Simulation summary

Calculations on a (0001) film of cobalt (thickness ≈ 14 Å, Fe substituted for the outermost Co) with DFT-PBE yield a mean distance to the nearest neighbour of 2.477 Å, a height between the outermost atoms of 12.24 Å and a distance from a replaced site to the nearest atom of the rest of the film of 2.546 Å. With DFT-PBEsol, we obtain for orthorhombic AlGa$_4$P$_4$As (Imm2) a lattice constant a of 3.881 Å, a lattice constant b of 3.882 Å, a lattice constant c of 27.40 Å, a density of 4.060 g/cm³, a mean distance to the nearest neighbour of 2.369 Å and a shortest distance between two atoms of 2.362 Å. With DFT-PBE, we obtain for monoclinic ordered Pt$_3$Si$_{0.5}$Ge$_{1.5}$ (C2/m) a volume of 16 Å³ per atom. Calculations on monoclinic LaYSi$_2$O$_7$ (C2) with DFT-PBE (remark: doubtful: it includes the strain energy of another functional's geometry) yield an energy of formation of -3.2 eV per atom. With mBJ, we obtain for monoclinic SnHfGeSiO$_8$ (C2) (remark: doubtful) a hole mass (harmonic mean over directions) of 1.931 m_e. With DFT-PBEsol, we obtain for the tetragonal HfCo$_2$Si$_2$ (1 0 0) surface (I4/mmm) (film thickness 3.7 Å) a density of states within about 0.2 eV of the Fermi level of 0.830 states/eV per atom. Calculations on MoW2N3 (R32) with DFT-r2SCAN yield a density of states within about 0.4 eV of the Fermi level of 0.534 states/eV per atom. With RPBE, we obtain for copper incorporated on the titanium sublattice in tetragonal TiZrHf$_2$O$_8$ (I$\bar{4}$) (1/4 substitution) (remark: doubtful: it includes the strain energy of another functional's geometry) a substitution energy of 10.4 eV. With DFT-r2SCAN, we obtain for VNb2CN2 (P-6m2) a lattice constant a of 2.924 Å and a lattice constant c of 8.375 Å. Calculations on the tetragonal Ga$_2$Zr$_3$ (1 0 0) surface (P4/mbm) (film thickness 10.9 Å) with DFT (LDA) yield a work function of 3.9 eV. Calculations on B12GeC2 (Cm) with DFT-PBEsol (remark: doubtful) yield a hole mass (harmonic mean over directions) of 0.696 m_e. With DFT-PBE, we obtain for rhombohedral ordered In$_{0.6}$Al$_{0.4}$P (R3m) a volume of 24 Å³ per atom. Calculations on orthorhombic ZrHfLa$_2$O$_7$ (Imma) with DFT-PBE yield an energy of formation of -3.5 eV per atom. Calculations on a neutral oxygen vacancy (site 2 of 3) in trigonal Mn$_2$Na$_{14}$O$_9$ (P$\bar{3}$) (simulation box of 25 atoms) with DFT-PBEsol yield a computed gap between filled and empty levels of 0.000 eV. Calculations on tetragonal Pb$_2$CdMgO$_4$ (I4mm) with DFT-r2SCAN (remark: doubtful: it includes the strain energy of another functional's geometry) yield an energy of mixing from CdPbO2 and MgPbO2 in the P4mm structure of 43.26 meV/atom. With DFT (LDA), we obtain for a neutral H interstitial in CuO (P42/mmc) (32-atom cell, O-rich) (remark: doubtful: it includes the strain energy of another functional's geometry) a defect formation energy of -0.1 eV.